First-principles data

We ran PBEsol+SOC on O4PtTi (space group I41md) and found that its direction-averaged hole mass m_h (harmonic mean) is 1.566 m0.